Simulation summary

Q: What does rigid-ion Morse (force field) give for TiZrAl4O10 (No. 38)?
A: The K0 is 201 GPa.

Q: What does PET-OMAD-S (machine-learned potential) give for Sb (Im-3m)?
A: The K0 is 68 GPa.
In the lab, Sb (R-3m) shows a bulk modulus of 41.1 GPa (298 K).

Q: What does PET-MAD-S 1.6 (machine-learned potential) give for Au4Rb3Cs (No. 123)?
A: The K0 is 15 GPa.

Q: What does MACE-MPA-0 (machine-learned potential) give for MgSnCdZnO4 (Pmmm)?
A: The K0 is 119 GPa.

Task: estimate the MACE-MPA-0 (machine-learned potential) result for Ti3PdSi4 (Pm).
Answer: K0 123 GPa

Task: estimate the MACE-MPA-0 (machine-learned potential) result for Si3Ge (No. 115).
Answer: K0 80 GPa

Task: estimate the DFT (PBEsol) result for Hg3Cd2MgS6 (No. 8).
Answer: K0 60 GPa

Task: estimate the DFT (PBE) result for MgBe3O4 (Cm).
Answer: K0 170 GPa

Task: estimate the PET-MAD-S 1.6 (machine-learned potential) result for Zn4AuY (No. 191).
Answer: K0 88 GPa

Task: estimate the MACE-MPA-0 (machine-learned potential) result for Ge2SnSiO8 (Immm).
Answer: K0 208 GPa

Task: estimate the SevenNet-l3i5 (machine-learned potential) result for Ni3Co3Fe2 (No. 99).
Answer: K0 147 GPa

Q: What does PET-OMAD-S+D3(BJ) (machine-learned potential) give for ZrHf2S4TeSe (No. 8)?
A: The K0 is 42 GPa.

Q: What does PET-OMAD-S (machine-learned potential) give for Ti5W3Si6Ge2 (No. 25)?
A: The K0 is 165 GPa.

Q: What does DFT (PBE) give for PdTiSi2 (No. 31)?
A: The K0 is 143 GPa.

Q: What does MACE-MPA-0 (machine-learned potential) give for ZnCdO2 (No. 65)?
A: The K0 is 101 GPa.

Q: What does optB88-vdW give for Al6As2PSb3 (No. 8)?
A: The K0 is 58 GPa.

Task: estimate the PET-OMAD-S+D3(BJ) (machine-learned potential) result for Cd3Hg3S3TeSe2 (P31m).
Answer: K0 57 GPa

Task: estimate the MACE-MPA-0 (machine-learned potential) result for TaNbAsP (Pmm2).
Answer: K0 199 GPa

Task: estimate the PET-MAD-S 1.6 (machine-learned potential) result for In2Ga2As3Sb (R3m).
Answer: K0 55 GPa

Q: What does DFT (PBE) give for AlIn (P4/mmm)?
A: The K0 is 47 GPa.

Q: What does DFT (PBE) give for AlScY2N4 (No. 139)?
A: The K0 is 173 GPa.

Task: estimate the MACE-MPA-0+D3(BJ) (machine-learned potential) result for Se (C2) (remark: doubtful: it relaxed to a cell whose proportions differ from the given one's by over 8%).
Answer: K0 21 GPa
Experiment gives Se (hexagonal, P3121) a bulk modulus of 9.1 GPa (298 K).

Q: What does PET-OMat-S (machine-learned potential) give for VTl2CS (No. 187)?
A: The K0 is 62 GPa.

Task: estimate the MACE-MPA-0 (machine-learned potential) result for Mo5Ti2 (No. 12).
Answer: K0 241 GPa